First-principles data

compound, symmetry, system, theory, remark, result
rhombohedral intermetallic Nb2Ru3Sn2, "R3m, No. 160", +2.25% shear deformation between [1-100] and [11-20], r²SCAN, -, strain energy per atom 2.501 meV per atom; shear stress component 2.075 GPa
triclinic ScPS4, "P-1, No. 2", -2.25% (001) biaxial strain, rev-vdW-DF2, -, "strain energy per atom 6.116 meV per atom; average in-plane normal stress (+ tensile, − compressive) -1.988 GPa"
CIF3, Cmc21, +0.75% biaxial strain in the (010) plane, PBEsol+D3, -, "strain energy per atom 0.137 meV per atom; average in-plane normal stress (+ tensile, − compressive) 0.149 GPa"
triclinic C12H16Cl2AuN4O2, "P-1, No. 2", -0.8% (001) biaxial strain, r2SCAN+D3(BJ), -, "strain energy per atom 0.058 meV per atom; average in-plane normal stress (+ tensile, − compressive) -0.165 GPa"
alpha-As, -, +4.5% uniaxial deformation along [11-20], r2SCAN+rVV10, -, strain energy per atom 12.54 meV per atom; stress along the uniaxial loading direction (positive for tension) 4.296 GPa
PtCo4Ni3, Pmm2, +1% biaxial strain in the (010) plane, EAM (force field), -, "strain energy per atom 1.009 meV per atom; average in-plane normal stress (+ tensile, − compressive) 1.375 GPa"
tetragonal intermetallic MnCu4Al5, "P4/mmm, No. 123", -2.25% (100) biaxial strain, PBEsol, doubtful, strain energy per atom 5.712 meV per atom
C6H16B2Cl4N2, P-1, +4.5% biaxial strain in the (001) plane, r2SCAN+D3(BJ), -, "strain energy per atom 2.223 meV per atom; average in-plane normal stress (+ tensile, − compressive) 0.643 GPa"